Simulation summary

Crystal & Symmetry & System & Method & Density of electronic states g(E) within roughly 0.4 eV on either side of the Fermi level [states/eV per atom] \\
\hline
orthorhombic Pt$_{3}$Si & - & tin dopant on a silicon site, 1 out of 8 & HSE06 & 0.195 \\
Ca2 Ir3 O8 & No. 166 & - & OFR2 & 0.573 \\